[rev-vdW-DF2] reaction Mo(C6H6)2(g) + 8 SiHCl3(g) → MoSi2(s) + 2 C6H6(g) + 6 SiCl4(g) + 4 H2(g), per Mo(C6H6)2 consumed (remark: this method missed its lab check, putting depositions too far uphill): electronic reaction energy ΔE_r = -2.87 eV, reaction free energy at 200 °C with each gas at 1 bar = -4.16 eV, reaction free energy at 300 °C with each gas at 1 bar = -4.40 eV, reaction free energy at 400 °C with each gas at 1 bar = -4.63 eV
[r2SCAN meta-GGA] amorphous multicomponent oxide with In, Ga and Zn cations in a mole ratio of 2:1:1, O atom (bonded to 3 In and 1 Ga; 3.28 Å from the defect) at interstitial H (charge -1; as H on metal; nearest metals In at 1.8 Å, In at 2.1 Å, In at 2.8 Å, Ga at 3.1 Å and In at 3.2 Å) (remark: not checked against measurements; a learned potential made the glass; usually not the lowest form at this charge; without the cell's charged background, about 0.2 eV higher per unit of positive charge; with the core hole its sign may differ): initial-state O 1s core-level binding energy shift relative to the O average in the defect-free film = -0.16 eV, change in the atom's initial-state O 1s binding energy on introducing the defect = -0.15 eV
[r2SCAN-D4//rev-vdW-DF2] solid C6H14S2Te (SMILES CC(C)S[Te]SC(C)C), crystal of discrete molecules packed in P-1, 2 f.u. in the primitive cell (remark: the same calculation in rev-vdW-DF2 missed its lab check on differences between like compounds; melting and decomposition are ignored): log₁₀(P_sat/Pa) at 25 °C = 1.2, log₁₀(P_sat/Pa) at 75 °C = 3.3, log₁₀(P_sat/Pa) at 125 °C = 5.0, log₁₀(P_sat/Pa) at 175 °C = 6.2, sublimation temperature at 1 Torr vapor pressure = 318 K
[harmonic transition-state theory on optB88-vdW//rev-vdW-DF2] SiH3N(CH3)2* dissociation to N(CH3)2* and SiH3* on the Si-terminated CoSi2(111) surface at a precoverage of 5.4 Co nm⁻², supercell area of 1.12 nm² (remark: the same calculation in rev-vdW-DF2 missed its lab check on clean surfaces' barriers; may be too fast, as any rise to the separated fragments isn't counted): base-10 logarithm of the reactive sticking coefficient at 300 °C = 0.0
[RPBE//rev-vdW-DF2] the reaction MoH2Cp2* → MoH2(cyclo[CCHCHCHCH])(Cp)* + H* on Mo(321) precovered with 10.8 H per nm², 1.67 nm² cell (remark: an adsorbate's ring lies on the surface, and has nearly left its metal): intrinsic activation energy of the surface step, from the adsorbed reactant = 0.53 eV
[r2SCAN+rVV10] MgO(111) after surface hydroxylation, with 13.1 OH/nm² in bridging positions, C atom (bonded to 3 H and N; C-N 1.45 Å; one of 6 alike) of intact adsorbed Hf(NMe2)4, areal coverage of 1.09 per square nanometer: shortest C–H bond length = 1.09 Å, largest bonded C–H distance = 1.10 Å, Δz above the uppermost heavy atom of the adsorbate-free surface = 2.9 Å
[HSE06 ΔSCF on r2SCAN geometries] m-hafnium oxide, zirconium–sulfur complex (Zr_Hf–S_O), charge +2, on the O site with 3 Hf at 2.04 to 2.14 Å, atom: S with 1 O at 1.71 Å, 1 Zr at 2.50 Å and 4 Hf at 2.51 to 3.34 Å, part of the defect (remark: such values missed their lab check, which had only other elements): S 2p binding energy minus that of sulfur substituting for oxygen in charge state 0 = 3.28 eV
[rev-vdW-DF2] Ru(dmbd)(CO)3 adsorbed on Ru(0001) precovered with 3.8 CO per nm², 1.59 nm² cell, dmbd: 2,3-dimethylbutadiene (remark: this method missed its lab check on clean surfaces; a ligand is bound by another atom than usual; an adsorbed state may be short-lived): energy of adsorption (negative = exothermic) = -3.88 eV